PBEsol+DMFT run on VPd5Te [No. 123], +0.75% uniaxial strain along [001] finished: largest paramagnetic-state d-shell local moment at long times = 2.122 μ_B, highest instantaneous on-site magnetic moment of the d electrons = 2.641 μ_B